compound; system; theory; remark; result
clean (100) surface of TiN; reaction MoCp2H2 → MoH2(C5H5)* + C5H5* (MoCp2H2 = bis(cyclopentadienyl)dihydridomolybdenum), 1.16 nm² supercell; optB88-vdW//r2SCAN+rVV10; "r2SCAN+rVV10 missed its lab check on barriers; a higher saddle may lie on the way; crowded by its periodic images"; transition-state energy (relative to the separated reactants) -1.95 eV
reaction TaCl2(NH2)(g) + e⁻ → TaCl2⁻(g) + NH2(g); -; ωB97M-V//ωB97X-D3(BJ); "not checked against measurements; a ground state's spin is unsure; spin-contaminated"; thermochemical threshold energy at 0 K 2.87 eV
otherwise clean Si(111)-2×2 with adatoms; reaction CH3* + H* → CH4(g) (recombinative desorption) at an adatom and the nearest rest atom (Si-CH3 and Ge-H), 1.54 nm² cell; HSE06-D3(BJ)//r2SCAN+rVV10; not checked against measurements; "reaction energy (to the separated products) 1.20 eV; reaction energy (to the adsorbed products, before desorption) 1.07 eV; desorption energy of the gaseous product 0.12 eV"
Ti(CH3)2Cp adsorbed on Si-terminated C49-TiSi2(021) (axes a < c < b); -; r2SCAN+rVV10//rev-vdW-DF2; the same calculation in rev-vdW-DF2 missed its lab check; formation energy (against Ti(s), CH4(g) and H2(g)) 5.34 eV